{"compound": "(101̄)-oriented Cs₂RbGaOS₂ surface", "space_group": "P2₁/c", "method": "r2SCAN", "γ_surf [J m-2]": 0.2}
{"compound": "zirconium niobium nitride ZrNb₁₂N", "space_group": "I4/mmm", "system": "(112) surface plane", "method": "r2SCAN", "γ_surf [J m-2]": 2.3}
{"compound": "sulvanite-type Cu3TaS4", "space_group": "P-43m", "system": "(311) surface", "method": "r2SCAN", "remark": "may be polar", "γ_surf [J m-2]": 0.7}
{"compound": "radium barium niobium oxide Ra₂BaNb₂O₈", "space_group": "C2/c", "system": "(311) surface plane", "method": "r2SCAN", "γ_surf [J m-2]": 0.6}
{"compound": "(121)-oriented Ag₂MgSiTe₄ surface", "space_group": "I4̄", "method": "r2SCAN+rVV10", "remark": "may be polar", "γ_surf [J m-2]": 0.5}
{"compound": "(112̄)-oriented Cu₂CdSiSeS₃ surface", "space_group": "Cm", "method": "r2SCAN+rVV10", "γ_surf [J m-2]": 0.7}
{"compound": "(031)-oriented Be₇SiN₆ surface", "space_group": "Pmm2", "method": "r2SCAN", "remark": "may be polar", "γ_surf [J m-2]": 2.1}
{"compound": "RbBiF4", "space_group": "Ama2", "system": "(100) surface", "method": "r2SCAN", "remark": "perhaps lowered by a distortion", "γ_surf [J m-2]": 0.3}
{"compound": "calcium cobalt silicide CaCo₂Si₂", "space_group": "I4/mmm", "system": "(001) surface plane, ISPIN = 1", "method": "PBEsol", "γ_surf [J m-2]": 1.5}
{"compound": "Sm2RhAg", "space_group": "Fm-3m", "system": "(111) surface", "method": "r2SCAN", "γ_surf [J m-2]": 1.1}
{"compound": "(001)-oriented CaTiNiPtBi₂ surface", "space_group": "I2₁2₁2₁", "system": "ISPIN = 1", "method": "r2SCAN", "γ_surf [J m-2]": 1.0}
{"compound": "(101̄1)-oriented alpha-Ti₂Be₁₇ surface", "method": "r2SCAN", "γ_surf [J m-2]": 2.7}
{"compound": "ScTiO3", "space_group": "Cc", "system": "(310) surface", "method": "r2SCAN", "γ_surf [J m-2]": 1.5}
{"compound": "sodium manganese indium fluoride NaMnInF₆", "space_group": "P4₂nm", "system": "(111) surface plane", "method": "r2SCAN+U", "remark": "may be polar", "γ_surf [J m-2]": 0.7}
{"compound": "NdYO₂(O₂)", "space_group": "Cm", "system": "(001) surface plane", "method": "r2SCAN", "γ_surf [J m-2]": 1.0}
{"compound": "Fe₁₃Ga₃ intermetallic", "space_group": "Amm2", "system": "(100) surface plane", "method": "r2SCAN", "γ_surf [J m-2]": 1.9}
{"compound": "strontium niobium oxide Sr₆Nb₇O₂₁", "space_group": "R3̄", "system": "(31̄2̄1) surface plane", "method": "r2SCAN+rVV10", "γ_surf [J m-2]": 1.6}
{"compound": "tungsten beryllium carbide W₂Be₂C₃", "space_group": "P6₃/mmc", "system": "(0001) surface plane", "method": "r2SCAN", "γ_surf [J m-2]": 1.5}
{"compound": "dysprosium scandium sulfide DyScS₃", "space_group": "Pnma", "system": "(100) surface plane", "method": "r2SCAN", "γ_surf [J m-2]": 0.9}
{"compound": "potassium sodium arsenide KNa₂As", "space_group": "Fm3̄m", "system": "(100) surface plane", "method": "r2SCAN+rVV10", "γ_surf [J m-2]": 0.5}
{"compound": "Ti5PS4", "space_group": "P-6m2", "system": "(10-15) surface", "method": "PBEsol", "γ_surf [J m-2]": 1.7}
{"compound": "Sb5Te11", "space_group": "R-3m", "system": "(0001) surface", "method": "r2SCAN+rVV10", "γ_surf [J m-2]": 0.2}
{"compound": "ScHfPd₆ intermetallic", "space_group": "Fm3̄m", "system": "(110) surface plane", "method": "r2SCAN", "γ_surf [J m-2]": 2.0}
{"compound": "strontium platinum arsenide SrPt₂As₂", "space_group": "I4/mmm", "system": "(103) surface plane", "method": "r2SCAN", "remark": "perhaps lowered by a distortion", "γ_surf [J m-2]": 0.4}
{"compound": "nickel palladium oxide NiPd₃O₈", "space_group": "P4₃32", "system": "(210) surface plane, ISPIN = 1", "method": "r2SCAN", "remark": "may be polar", "γ_surf [J m-2]": 1.8}
{"compound": "lead scandium telluride PbSc₃Te₆", "space_group": "C2/m", "system": "(201) surface plane", "method": "r2SCAN", "γ_surf [J m-2]": 0.2}
{"compound": "(101̄4)-oriented LaNdRhIrO₆ surface", "space_group": "R3", "method": "r2SCAN", "remark": "may be polar", "γ_surf [J m-2]": 1.5}
{"compound": "lithium copper antimonide LiCuSb", "space_group": "P6₃mc", "system": "(0001) surface plane", "method": "r2SCAN", "γ_surf [J m-2]": 0.5}
{"compound": "TlPO3", "space_group": "P-421c", "system": "(102) surface", "method": "r2SCAN", "remark": "perhaps lowered by a distortion", "γ_surf [J m-2]": 0.2}
{"compound": "(110)-oriented CsI₂Cl₅ surface", "space_group": "P1̄", "method": "r2SCAN+rVV10", "γ_surf [J m-2]": 0.1}
{"compound": "hafnium titanium oxide Hf₃TiO₈", "space_group": "P1̄", "system": "(11̄2) surface plane", "method": "r2SCAN", "γ_surf [J m-2]": 1.2}
{"compound": "Lu3GeS2", "space_group": "C2/c", "system": "(131) surface", "method": "r2SCAN", "γ_surf [J m-2]": 0.8}